DFT results

Formula; Space group; Case; Functional; Result; observed
SnO2; P42/mnm; on the lattice of TiO2; GLLB-SC; calculated bandgap energy 5.8 eV; unstrained SnO2 (rutile, P42/mnm): band gap 3.7 eV (0 K)
Fe3PtPdNi; Amm2; +0.8% uniaxial strain along [100]; PBE; magnetic moment per atom 1.7 μB per atom; -
TiMoCoAl; No. 47; -3% biaxial strain in the (010) plane; PET-OMat-S (machine-learned potential); "E(ε) − E(0) 22.06 meV atom⁻¹; average in-plane stress (tensile positive) -8.581 GPa"; -
2H-Si0.5Ge0.5; -; -; PBE; bulk modulus B 74 GPa; -